Simulation summary

We ran r²SCAN on tetragonal Mg₂PtCu in #123 and found that its volume-normalised absorption cross-section of a small spherical particle in water over 400–700 nm is 18 μm²/μm³ and its volume-normalised absorption cross-section of a small spherical particle in water over 700–1350 nm is 3.1 μm²/μm³.
When monoclinic Pt₂Ge₅ in #15 is calculated with r²SCAN, the volume-normalised absorption cross-section of a small spherical particle in water over 400–700 nm is 9.6 μm²/μm³ and the volume-normalised absorption cross-section of a small spherical particle in water over 700–1350 nm is 3.6 μm²/μm³.